DFT results

| Crystal | Symmetry | System | Method | Remark | Surface energy γ [J m⁻²] |
|---|---|---|---|---|---|
| RbKSc$_{2}$As$_{2}$O | I4mm, No. 107 | (100) slab, slab thickness = 8.7 Å | r²SCAN | - | 0.84 |
| Pt$_{3}$Cu$_{2}$ | P$\bar{3}$m1, No. 164 | (10$\bar{1}$0) slab, slab thickness = 4.7 Å | r2SCAN+SOC | doubtful: it includes the strain energy of another functional's geometry | 2.10 |
| NbW$_{3}$Mo | Fmm2, No. 42 | (010) slab, slab thickness = 6.7 Å | MACE-MPA-0 (machine-learned potential) | - | 2.96 |
| barium zinc oxysulfide (BaZnOS) | Pca2$_{1}$, No. 29 | (100) slab, slab thickness = 6.2 Å | r²SCAN | - | 0.41 |
| WCr | Imma, No. 74 | (001) slab, slab thickness = 8.5 Å | HISS+SOC | doubtful: it includes the strain energy of another functional's geometry | 3.91 |
| Zr$_{5}$Ti$_{4}$Ir$_{4}$ | I4/m, No. 87 | (110) slab, slab thickness = 7.5 Å | LDA | doubtful: it includes the strain energy of another functional's geometry | 2.63 |
| Y5InTe4 | I4/m | (001) surface, 9.1 Å film | r2SCAN+SOC | doubtful: it includes the strain energy of another functional's geometry | 0.53 |
| MgCdZn$_{3}$Te$_{5}$ | R3m, No. 160 | (11$\bar{2}$0) slab, slab thickness = 8.8 Å | r²SCAN | - | 0.29 |
| TiTaAlN | P$\bar{6}$m2, No. 187 | (11$\bar{2}$0) slab, slab thickness = 4.5 Å | MACE-MPA-0 (machine-learned potential) | - | 2.10 |
| InGaF6 | R-3 | (11-20) surface, 5.2 Å film | PET-MAD-S 1.6 (machine-learned potential) | - | 0.83 |
| Sn$_{5}$GeSe$_{6}$ | C2/m, No. 12 | (010) slab, slab thickness = 12.5 Å | BEEF-vdW | doubtful: it includes the strain energy of another functional's geometry | 0.18 |
| NaBGeO4 | I-4 | (100) surface, 7.2 Å film | HSE | - | 0.93 |